Crystal	Symmetry	Case	Functional	Remark	Result
PbCdTe2	No. 123	-	WC	-	Fermi velocity averaged over the Fermi surface 5.342 10⁵ m/s
alpha-AlF3	No. 167	-	DFT (PBE)	without LO-TO splitting	highest Γ-point phonon frequency 686 1/cm
Fe2Co3Ni3	No. 47	ε_[100] = -1.2%, uniaxial	PET-OMat-S (machine-learned potential)	-	volume per atom 11.0 Å3/atom
ordered Si0.5Ge0.5	No. 25	-	SevenNet-0 (machine-learned potential)	-	volume per atom 21.8 Å3/atom
W3Al	No. 71	-	DFT (PBEsol)	-	density of electronic states g(E) within roughly 0.2 eV on either side of the Fermi level 0.674 states/eV per atom; Fermi velocity averaged over the Fermi surface 3.979 10⁵ m/s
Pb6O	P-31c	-	revPBE	-	density of electronic states g(E) within roughly 0.4 eV on either side of the Fermi level 0.454 states/eV per atom
Hg2NI	No. 160	at 2 GPa	DFT (r2SCAN)	-	calculated Eg 0.00 eV
NbMoSSe3	P3m1	+1% biaxial strain in the (0001) plane	rSCAN	-	density of electronic states g(E) within roughly 0.2 eV on either side of the Fermi level 0.447 states/eV per atom